a shorted capacitor of polar (Pca21) Hf0.5Zr0.5O2 (001) between Mo(110) electrodes, 8 cation planes thick, ordered alloy, bcc Mo strained to fit the film, abrupt single-domain model, polarization counted from cubic fluorite, polarized from bottom to top, with one added H atom in the top electrode, one per 79 Å², neutral cell by r2SCAN+rVV10 (remark: not checked against measurements) -> ΔE_f(added H), H2 reference at 0 K, uncorrected 0.33 eV, Bader electron transfer ΔN (defect → bottom-electrode atoms) -0.02, electron donation from the defect to the top electrode (TE) atoms by Bader partitioning -0.53, Bader charge of the added H -0.48 e, depth of the added H past the electrode's first metal plane 1.53 Å